Simulation summary

[r²SCAN] V2Ni8Ir [C2/m]: volume per atom = 11.2 A^3/atom
[r²SCAN] Co2TiIn [Fm-3m]: volume per atom = 14.0 A^3/atom